Crystal & System & Theory & Remark & Result \\
\hline
bare (100) face of TiN & reaction [CH3O]* + Mo(NtBu)2(NMe2)2 → NMe2* + [CH3O]Mo(NtBu)2(NMe2) (Mo(NtBu)2(NMe2)2 = bis(tert-butylimido)bis(dimethylamido)molybdenum) at a full inhibitor layer of trimethoxy(propyl)silane (bound by Si(nPr)(OMe)3 → SiC5H13O2* + CH3O*; 1.7 per nm²), less one molecule per cell,, surface cell area 1.78 nm², p = 10 Pa & transition-state theory on optB88-vdW//r2SCAN+rVV10 & not checked against measurements; from a constrained structure, not a true saddle; in the adsorbed product the ligand only bridges to the surface; the constraint may raise the top; the products lie above the transition state; with estimated vibrations & log10 of the reverse rate constant in s⁻¹ (250 °C) 8.9 \\
bare molybdenum(110) & reaction MoO2Cl2 → MoOCl2* + O* at a full inhibitor layer of acetylacetone (enol) (bound by Hacac → C5H7O2* + ½ H2; 3.3 per nm²), surface cell area 1.54 nm², p = 10 Pa & transition-state theory on r2SCAN+rVV10 & not checked against measurements; from a constrained structure, not a true saddle; the inhibitors move aside, over an unknown barrier; the top may be a constrained point on the way into the layer; with estimated vibrations & log10 of the reverse rate constant in s⁻¹ (400 °C) 0.1 \\
a-HfO$_{2}$ slab with 6.7 surface OH per nm² & reaction O-[C5H13O2Si]* + Hf(OtBu)4 → O-Hf(OtBu)3* + [C5H13O2Si]OtBu* (Hf(OtBu)4 = tetrakis(tert-butoxo)hafnium) at a full inhibitor layer of trimethoxy(propyl)silane (bound by Si(nPr)(OMe)3 + H* → SiC5H13O2* + CH4O; 2.5 per nm²), surface cell area 1.19 nm², p = 10 Pa & transition-state theory on HSE06-D3(BJ)//r2SCAN+rVV10 & not checked against measurements; a higher saddle may lie on the way; an unconfirmed saddle; one patch of a glass that a learned potential made; other bonds change too; with estimated vibrations & log10 of the reverse rate constant in s⁻¹ (250 °C) 3.0 \\
methylated amorphous SiO2 (a model of SiOCH), with 2.8 Si-CH3 and 1.4 OH per nm², carrying the product of O-H* + Ru(PhEt)(Et-chd) → O-Ru(PhEt)(Et-chd·H)* & reaction Ru(PhEt)(Et-chd·H)* + H2 → Ru(Et-chd·H)(H2)* + PhEt (with further changes of bonds), 1.45 nm² cell, gas at 10 Pa & transition-state theory on rev-vdW-DF2//r2SCAN+rVV10 & not checked against measurements; a lower path may exist; a structure isn't fully relaxed; an unconfirmed saddle; one patch of a glass that a learned potential made; other bonds change too; the saddle may be that of another motion; the slab may have a lower form; with estimated vibrations & log10 of the reverse rate constant in s⁻¹ (250 °C) -0.8 \\